Computed values

r²SCAN on r²SCAN+rVV10 geometries run on hydroxylated monoclinic ZrO2(-111), with 4.5 bridging OH per nm², surface Zr atom (bonded to 6 O, and to N of the adsorbate; 1.5 Å below the adsorbate-free surface's top heavy atom; one of 2 alike) beside the adsorbed product of the step O-H* + Zr(NMe2)4 → O-Zr(NMe2)3* + HNMe2, coverage 0.75 per nm² (remark: the product may have lower forms) finished: Bader charge on Zr in the ground state = 2.65 e, net Bader charge of the core-ionized zirconium atom, core-hole charge included = 2.68 e, initial-state ΔBE(Zr 3d5/2) range across like atoms (max − min) = 0.24 eV
r²SCAN on r²SCAN+rVV10 geometries run on amorphous Al2O3 with 7.2 F atoms/nm², Zr atom (bonded to 4 Cl, and to F and O of the surface) of intact adsorbed ZrCl4, coverage 0.90 × 10¹⁴ cm⁻² (remark: one small patch, and a learned potential made the glass; the surface is metastable, as it has a lower form; a bond of the surface opens) finished: Bader charge on Zr in the ground state = 2.46 e, net Bader charge of the core-ionized zirconium atom, core-hole charge included = 2.41 e, adsorbate Bader electron gain in the core-hole state (overstates charge transfer) = 0.21
DFT (r2SCAN) run on amorphous ZrO2 sandwiched between TiN(001) electrodes, Zr atom (bonded to 6 O at 2.01 to 2.38 Å; 5.3 Å into the amorphous ZrO2 from the electrode's outer plane) in a stack (remark: one small model of the interface; the stack has a lower, rebuilt form) finished: Bader charge on Zr in the ground state = 2.64 e
DFT (r2SCAN) run on HfZrO4 (#7), point defect Zn_Hf, polar orthorhombic phase, Hf and Zr in alternate (001) planes, charge -2, atom: Zr with 7 O at 1.98 to 2.27 Å, 3.5 Å from the defect finished: ground-state Bader charge of Zr = 2.65 e, Bader charge difference Δq of Zr (defective minus pristine crystal) = -0.03 e